Cu4OS3 (space group No. 121); PET-MAD-S 1.6 (machine-learned potential) (remark: without LO-TO splitting); highest Γ-point phonon frequency 406 1/cm
CoPdAgIn intermetallic (space group No. 47), fixed PtPdAgIn cell; PBEsol; net spin moment 0.3 Bohr magnetons per atom
magnesium zinc oxide MgZnO2 (space group No. 65), +0.75% biaxial strain parallel to (001); PBEsol; average volume per atom 12 Å³/atom
NiSn intermetallic (space group No. 194); PBEsol+DMFT; largest persistent d-electron local moment in the paramagnet 0.042 μ_B; maximum instantaneous local moment of a d shell 0.968 μ_B; mass enhancement factor 1.206
barium zinc silver germanide BaZnAgGe2 (space group No. 119); PBEsol; B0 64 GPa
beryllium cadmium selenide BeCd2Se3 (space group No. 156); M06-SX; calculated energy band gap 2.0 eV
Fe2Li3Nb3OsSn3 (space group No. 44); mBEEF (remark: doubtful); electron effective mass m* 0.40 m_0
AlAuSSe (space group No. 28); r2SCAN+rVV10+SOC; electron effective mass m* 0.38 m_0